Computed values

| Compound | Space group | Case | Method | Remark | Result | observed |
|---|---|---|---|---|---|---|
| tetragonal In<sub>2</sub>SbBi | #99 | ultrathin sheet, 1 layer | PBE+D3(BJ) | doubtful | work function Φ 3.94 eV | - |
| cassiterite (stannic oxide) | - | (001)-oriented surface, 9.7 Å film | revPBE+D3(BJ) | - | electron affinity χ 5.87 eV | SnO2 (P42/mnm): electron affinity = 4.8 eV |
| Fe2SbAsS2 | P21 | - | GW (G0W0 from PBE) | - | computed band-gap energy 1.03 eV | - |
| α-Ti | P63/mmc | (11-20) surface, 10.3 Å film | DFT (r2SCAN) | - | work function Φ 3.21 eV | Ti (hcp, P63/mmc): work function = 4.33 eV |
| hexagonal NbSiC<sub>2</sub> | #186 | C<sub>Si</sub><sup>0</sup>, 32-atom cell, from the pure elements | PET-OMat-S (machine-learned potential) | - | formation energy 4.07 eV | - |
| tetragonal FeCoNi(100) surface | #107 | 4.9 Å film | PET-OMat-S (machine-learned potential) | - | γ<sub>surf</sub> 2.40 J m-2 | - |
| ilmenite-type cadmium metastannate | - | - | DFT-PBEsol | - | bulk elastic modulus 132 GPa | CdSnO3 (phase not stated): bulk modulus = 185 GPa |
| GeSc2SeTe3 | Imm2 | (010) surface, 8.8 Å film | HSE03 | - | electron affinity χ 3.82 eV | - |
| tetragonal HfTi<sub>2</sub>N<sub>3</sub> | #139 | - | DFT-PBEsol | - | N(E) within ~0.2 eV of E<sub>F</sub> 0.360 states/eV per atom; Hill shear modulus 182.2 GPa; E<sub>VRH</sub> 450.8 GPa; elastic tensor component C<sub>11</sub> 540.3 GPa; elastic tensor component C<sub>12</sub> 223.4 GPa; elastic tensor component C<sub>13</sub> 116.5 GPa | - |
| monoclinic Na<sub>3</sub>WMo<sub>2</sub>O<sub>6</sub> | #12 | - | DFT-PBE | - | wavenumber of the lowest-lying optical phonon at the Brillouin zone centre (negative if imaginary) 17.16 1/cm | - |
| trigonal Pb<sub>3</sub>Hf<sub>2</sub>TiO<sub>9</sub> | #156 | - | DFT-PBEsol | doubtful | cell volume per atom 13.4 A^3/atom | - |
| GeC2N4 | Pn-3m | - | PET-OMAD-S (machine-learned potential) | - | cell volume per atom 23.2 A^3/atom | - |
| Au4Ag | C2/m | (001) surface, 18.4 Å film | DFT-PBEsol | - | work function Φ 5.06 eV | - |
| half-Heusler LiInSn(110) surface | #216 | 11.8 Å film | DFT-PBE | doubtful | work function Φ 3.41 eV | - |
| rhombohedral PdPtTe<sub>2</sub>(11-20) surface | #160 | 6.0 Å film | DFT-PBE | - | N(E) within ~0.2 eV of E<sub>F</sub> 0.616 states/eV per atom | - |
| trigonal CoNi<sub>2</sub>Si<sub>6</sub>(10-10) surface | #164 | 9.9 Å film | DFT-PBE | - | work function Φ 4.79 eV | - |
| cubic ScTaRu<sub>2</sub>(110) surface | #225 | 6.7 Å film | r²SCAN+SOC | doubtful | electronic DOS g(E<sub>F</sub>) 0.814 states/eV per atom | - |
| monoclinic ordered GaTe<sub>0.25</sub>Se<sub>0.75</sub> | #10 | ultrathin sheet, 2 layers | HSEsol | - | electron affinity χ 4.01 eV | - |
| monoclinic TiTaNbSi<sub>6</sub> | #3 | - | DFT-PBEsol | - | N(E) within ~0.4 eV of E<sub>F</sub> 0.272 states/eV per atom | - |
| rhombohedral ZrSn<sub>3</sub>S<sub>8</sub> | #166 | Cl<sub>S</sub> (next to 3 Sn), 1 in 32 | DFT-PBE | - | a-axis length 7.503 Å; lattice constant c 18.23 Å; doped-site bond distance d<sub>avg</sub>, averaged over the 3 nearest neighbours 2.800 Å; change in average atomic volume 0.760 % | - |
| Sb2STe2 | R3m | sheet, 2 layers | DFT (LDA) | doubtful | electron affinity χ 4.21 eV | - |
| GaSe | P63/mmc | (11-20) surface, 9.6 Å film | DFT (r2SCAN) | - | computed band-gap energy 0.00 eV | bulk GaSe (layered): band gap = 2.05 eV |
| rhombohedral ordered Sn<sub>0.125</sub>Ge<sub>0.25</sub>Si<sub>0.625</sub> | #160 | V<sub>Sn</sub><sup>0</sup>, 32-atom cell, from the pure elements | DFT (r2SCAN) | doubtful: it includes the strain energy of another functional's geometry | formation energy 2.98 eV | - |
| tetragonal niobium tetratelluride | #124 | - | DFT-PBE | - | ΔE<sub>f</sub> -0.33 eV/atom | - |
| rhombohedral ordered Mg<sub>0.5</sub>Cd<sub>0.5</sub>TiO<sub>3</sub> | #146 | Cd<sub>Ti</sub><sup>0</sup> (site 1 of 2), 40-atom cell | DFT-PBEsol | - | mean radial displacement of the defect's first coordination shell (positive outward) 0.188 Å; maximum atomic displacement in the host lattice 0.242 Å | - |
| monoclinic Ge<sub>2</sub>BiSb<sub>3</sub>Te<sub>8</sub> | #6 | - | rev-vdW-DF2 | - | mean interlayer distance 13.81 Å | - |
| orthorhombic KAgO<sub>2</sub> | #63 | Sr<sub>K</sub>, 25% Sr | DFT (r2SCAN) | - | a-axis length 4.112 Å; lattice constant b 11.88 Å; lattice constant c 5.976 Å; doped-site bond distance d<sub>avg</sub>, averaged over the 6 nearest neighbours 2.554 Å; change in average atomic volume -2.159 % | - |
| orthorhombic sodium selenate(010) surface | #70 | 5.2 Å film | DFT (r2SCAN) | - | mean distance to the closest neighbouring atom 1.848 Å; vertical distance between the film's topmost and bottommost nuclei 4.381 Å; separation of the closest pair of atoms 1.646 Å | - |
| monoclinic ScNbS<sub>4</sub> | #10 | ultrathin sheet, 1 layer | optB88-vdW | - | ΔE<sub>f</sub> -1.50 eV/atom | - |
| rhombohedral CoCu(11-20) surface | #166 | 7.4 Å film | DFT-PBEsol | - | N(E) within ~0.2 eV of E<sub>F</sub> 1.064 states/eV per atom; near-E<sub>F</sub> spin polarization -67.64 %; max. atomic spin moment m<sub>s</sub> 1.774 μB | - |
| tetragonal Sc<sub>2</sub>AsPO<sub>8</sub> | #119 | - | DFT-PBEsol | - | cell volume per atom 11.1 A^3/atom | - |
| wurtzite aluminum arsenide | - | Ge<sub>Al</sub>, 1 in 18 | DFT (r2SCAN) | doubtful | ΔE<sub>sub</sub> 2.03 eV | - |